Computed values

Within GGA-PBEsol, the Pt(Nb)× defect (next to 10 Nb and 4 Pt) in Nb4Pt in Fmmm, no. 69 (supercell of 35 atoms) is found to have a density of electronic states g(E) within roughly 0.4 eV on either side of the Fermi level of 0.941 states/eV per atom. Within LAK, CdAlAsSe in R3m, no. 160 (remark: doubtful: it includes the strain energy of another functional's geometry) is found to have an enthalpy of formation of -0.67 eV/atom. A (100)-oriented surface of Ru3RhAl4 in I4/mmm, no. 139 (6.3-Å-thick slab) was studied in r²SCAN (remark: doubtful), where its density of electronic states g(E) within roughly 0.2 eV on either side of the Fermi level equals 0.691 states/eV per atom. In experiments on Cu3Ge (Pmmn), the work function is 4.47 eV (epitaxial film on sapphire, average value, Kelvin probe force microscopy). A (100)-oriented surface of orthorhombic copper germanide (4.2-Å-thick slab) was studied in r²SCAN, where its WF equals 4.77 eV. Sc3RuCo2Ga3 in P31m was studied in r²SCAN+rVV10, where its density of electronic states g(E) within roughly 0.4 eV on either side of the Fermi level equals 0.733 states/eV per atom, its spin polarisation of the electronic states near the Fermi level equals -20.58 % and its largest local spin magnetic moment μ_spin equals 1.075 μB. Within HSE06, PdGa3 in Cmcm (remark: doubtful: it includes the strain energy of another functional's geometry) is found to have an enthalpy of formation of -0.43 eV/atom. Within HSE06, a neutral Pt vacancy in TiPtNiZn in I-4m2 (32-atom cell, from the pure elements) (remark: doubtful: it includes the strain energy of another functional's geometry) is found to have a defect formation energy of 3.67 eV. BaSnO3 in Pnma was studied in GGA-PBEsol, where its enthalpy of formation equals -2.19 eV/atom.